First-principles data

## ZnMnO3 (R-3)
r2SCAN+U results
volume magnetization μ0M: 0.72 T